Calculated properties

Crystal; Symmetry; Functional; Remark; Energy of formation [eV per atom]
ZrRuCoIn; F-43m; AM05; doubtful: it includes the strain energy of another functional's geometry; -0.34
La-Zn-Ga compound LaZnGa; Imm2; r2SCAN; -; -0.61
Mn3PtN; P-4m2; MACE-MPA-0 (machine-learned potential); doubtful; -0.42
Sc2Tl2As2O; I4/mmm; LDA; doubtful: it includes the strain energy of another functional's geometry; -1.35
Ti-Mo compound TiMo; C2/m; r2SCAN+SOC; -; -0.11
VMn3Te8; R-3m; r2SCAN+rVV10; doubtful: it includes the strain energy of another functional's geometry; -0.41
Zr-Nb-Ga compound Zr4NbGa3; I4/mmm; SCAN; doubtful: it includes the strain energy of another functional's geometry; -0.52
Fe-Pd-Ni compound Fe5PdNi6; Cmmm; MACE-MPA-0 (machine-learned potential); -; -0.04
Mn13Fe3; Amm2; SevenNet-0 (machine-learned potential); -; -0.03
Rh-Ni-Cu compound Rh5NiCu4; P3m1; SevenNet-0 (machine-learned potential); -; 0.05
yttrium rhodium gallium germanide YRh2GaGe; P4/nmm; SevenNet-0 (machine-learned potential); -; -0.90
cesium rhodium oxide Cs3RhO4; I4/mmm; PBEsol; -; -1.12
Sc2GeTe; P-3m1; PBEsol; -; -0.95
Al4HgP4Te; R3m; MS0; -; -0.60
Ca3RhO6; Fm-3m; AM05; -; -1.79
Cd6STe5; P3m1; PET-MAD-S 1.6 (machine-learned potential); -; -0.60
Zr2Pt2Se5Te3; Pm; PET-OMat-S (machine-learned potential); doubtful: it includes the strain energy of another functional's geometry; -0.71
MgCoPt2B; P4/mmm; PET-OMat-S (machine-learned potential); -; -0.41
LiBi3O8; C2/m; SevenNet-0 (machine-learned potential); -; -0.78
rubidium cobalt sulfide RbCoS2; R-3m; PBEsol; -; -0.68
La-Fe-Ga compound LaFe2Ga; P63/mmc; LDA; doubtful: it includes the strain energy of another functional's geometry; -0.11
PdIn2; I4/mcm; LDA; doubtful: it includes the strain energy of another functional's geometry; -0.41
strontium vanadium antimonide SrVSb2; R-3m; MACE-MPA-0 (machine-learned potential); doubtful: it relaxed to a cell whose proportions differ from the given one's by over 8%; -0.38
Tl2IrPO8; Cmmm; SCAN+rVV10; -; -1.08